Q: What does DFT (PBEsol) give for AgAl<sub>2</sub>Co [P4/mmm]?
A: The density of states N(E) averaged over approximately E<sub>F</sub> ± 0.2 eV is 0.345 states/eV per atom, the mean Fermi speed is 6.186 10⁵ m/s, the DOS spin polarization near E<sub>F</sub> is 3.71 %, the Voigt–Reuss–Hill shear modulus is 62.10 GPa, the polycrystalline Young's modulus (Hill) is 162.0 GPa and the elastic stiffness coefficient c<sub>11</sub> is 237.5 GPa.

Task: estimate the DFT (LDA) result for zincblende indium monobismuthide ((110)-plane biaxial strain: -1.6%) (remark: doubtful).
Answer: density of states N(E) averaged over approximately E<sub>F</sub> ± 0.2 eV 0.136 states/eV per atom

Task: estimate the PBE+D3(BJ) result for AsGaInSb [R3m].
Answer: density of states N(E) averaged over approximately E<sub>F</sub> ± 0.2 eV 0.104 states/eV per atom

Task: estimate the DFT (PBEsol) result for LuMn2AlAs [I4mm].
Answer: density of states N(E) averaged over approximately E<sub>F</sub> ± 0.2 eV 0.603 states/eV per atom, DOS spin polarization near E<sub>F</sub> -14.85 % and maximum local spin moment 2.008 Bohr magnetons